Br₃Cl₃K₂S in Fmm2 was studied in PBEsol, where its highest zone-center phonon frequency of the computed cell equals 338.0 1/cm and its mixing energy relative to K₂SCl₆ and K₂SBr₆ in the Fm3̄m structure equals 5.464 meV atom⁻¹.
Within PBEsol, LiLuF4 in I41/a is found to have a highest zone-center phonon frequency of the computed cell of 478.8 1/cm.
Within r2SCAN, Al₂InPo₄Tl in I422 is found to have a highest zone-center phonon frequency of the computed cell of 304.3 1/cm.
Within PET-OMat-S (machine-learned potential), the Au-Ag-Bi-In compound Au₆AgBi₅In₄ in Fmmm is found to have a highest zone-center phonon frequency of the computed cell of 115.7 1/cm.